DFT results

clean (0001) surface of ruthenium, reaction Hf(OtBu)4 → C16H35HfO4* + H* (by C-H scission; Hf(OtBu)4 = tetrakis(tert-butoxo)hafnium) at a full inhibitor layer of acetylacetone (enol) (bound by Hacac → C5H7O2* + ½ H2; 2.5 per nm²), less one molecule per cell,, 1.57 nm² surface unit cell
functional: r²SCAN+rVV10
reacting C-H distance at the transition state: 1.62 Å
reacting H-Ru distance at the transition state: 1.72 Å
reacting C-Ru distance at the transition state: 2.28 Å